Crystal & Theory & Work of separation (WoS) [J m⁻²] & Adhesion work (no more than twice the surface energy of the metal) [J m⁻²] & Wetting angle [degrees] & Equilibrium interface separation deq [Å] \\
\hline
Ag(001) on TiN(110) (rock salt structure) & r2SCAN+rVV10 & 1.93 & 1.93 & 60.6 & 2.35 \\
Ta(110) coating on TaN-terminated Ta2N(11−21) (ε-Fe2N structure) & r2SCAN+rVV10 & 4.53 & 4.53 & 54.2 & 2.27 \\